1. Ag₃Zn₂Al₆ (space group R3̄m), substitutional magnesium impurity at the zinc site, 1 of 8 replaced: MACE-MPA-0 (machine-learned potential) ΔE_sub -0.04 eV
2. K₄HClBr₂ (space group P2/m), substitutional selenium impurity at the chlorine site, 1 of 4 replaced: rMS-RPBEl (remark: doubtful: it includes the strain energy of another functional's geometry) ΔE_sub 3.01 eV
3. alpha-GeTe, substitutional rhodium impurity at the germanium site, 1 of 16 replaced: MACE-MPA-0 (machine-learned potential) ΔE_sub 0.32 eV
4. SrBi₂O₄ (space group C2/m), substitutional yttrium impurity at the strontium site, 1 of 4 replaced: rVV10 ΔE_sub -0.97 eV
5. Cs₂SrCdAs₂ (space group P4̄m2), substitutional rubidium impurity at the cesium site, 1 of 8 replaced: TM ΔE_sub 0.11 eV
6. YCu₃Se₃ (space group R3̄), substitutional zinc impurity at the copper site, 1 of 12 replaced: PBEsol ΔE_sub 0.91 eV
7. InS (space group Pnnm), substitutional germanium impurity at the sulfur site, 1 of 16 replaced: PBEsol (remark: doubtful: it relaxed to a cell whose proportions differ from the given one's by over 8%) ΔE_sub 2.76 eV
8. RbLi₂SbBr₆ (space group R3̄), substitutional tin impurity at the antimony site, 1 of 4 replaced: r²SCAN ΔE_sub -0.10 eV
9. HfTaS₂Se₂ (space group P3m1), substitutional tellurium impurity at the sulfur site (next to 3 Hf), 1 of 8 replaced: r²SCAN (remark: doubtful: it includes the strain energy of another functional's geometry) ΔE_sub 1.56 eV
10. Sc₅Si₂Bi (space group Fmmm), substitutional zinc impurity at the silicon site, 1 of 8 replaced: SevenNet-l3i5 (machine-learned potential) (remark: doubtful: it relaxed to a cell whose proportions differ from the given one's by over 8%) ΔE_sub 1.28 eV
11. Sr₂SnO₄ (space group P4₂/ncm), substitutional phosphorus impurity at the oxygen site (site 1 of 3), 1 of 16 replaced: MACE-MPA-0 (machine-learned potential) ΔE_sub 6.70 eV
12. MgCdHg2Se4 (space group I-42m), Cu substituting for Cd, 1 in 4: HSE06 (remark: doubtful: it includes the strain energy of another functional's geometry) ΔE_sub 1.95 eV
13. LiScI4 (space group C2/m), S substituting for I (next to 1 Li and 2 Sc), 1 in 24: rVV10 ΔE_sub 1.09 eV
14. TaCrN (space group P31m), substitutional oxygen impurity at the nitrogen site (site 2 of 2), 1 of 9 replaced: HSE06 ΔE_sub -0.26 eV
15. Sc₆As₂Te₃Se (space group P1̄), substitutional chlorine impurity at the tellurium site (site 1 of 2), 1 of 9 replaced: PBEsol ΔE_sub -0.10 eV
16. TiS₂ (space group I4₁/amd), substitutional iodine impurity at the sulfur site, 1 of 16 replaced: r²SCAN ΔE_sub 0.32 eV